Simulation summary

According to DFT-PBEsol, the band of the N-C stretch of CH2 bonded to C and N (mixed with the rock of CH3 bonded to C; C-C stretch of CH3 bonded to C; the 3rd highest in wavenumber of 3 such; one mode per cell) at the reacting site before the step O-H* + O-Hf(NEtMe)3* → (O)2Hf(NEtMe)2* + HNEtMe (earlier: Hf(NEtMe)4 binds at O-H and loses NEtMe as HNEtMe) on a-SiO2 with 4.1 surface OH sites per nm² (1.5 nm² cell) (remark: one small patch, and a learned potential made the glass) has a mean bond length ⟨r⟩ of the stretching bonds of 1.460 Å.